* junction between InAs0.4375P0.5625 and In0.5Al0.5As0.75P0.25, pseudomorphic on InP(001): HSE06 + spin-orbit coupling electron barrier from the first layer into the second 0.534 eV, hole barrier from the first layer into the second 0.158 eV, calculated first layer's gap 0.896 eV, calculated second layer's gap 1.59 eV
* junction between In0.3125Ga0.6875As0.1875Sb0.8125 and In0.5Al0.5As0.625Sb0.375, pseudomorphic on GaSb(001): HSE06 + spin-orbit coupling electron barrier from the first layer into the second 0.175 eV, hole barrier from the first layer into the second 0.487 eV, calculated first layer's gap 0.292 eV, calculated second layer's gap 0.954 eV
* junction between InAs0.875Sb0.125 and In0.1875Al0.8125As0.6875Sb0.3125, pseudomorphic on InAs(001): HSE06 + spin-orbit coupling electron barrier from the first layer into the second 1.09 eV, hole barrier from the first layer into the second 0.132 eV, calculated first layer's gap 0.136 eV, calculated second layer's gap 1.36 eV
* junction between In0.75Ga0.25As and In0.0625Al0.9375As, pseudomorphic on InP(001): HSE06 + spin-orbit coupling electron barrier from the first layer into the second 0.793 eV, hole barrier from the first layer into the second 0.418 eV, calculated first layer's gap 0.448 eV, calculated second layer's gap 1.66 eV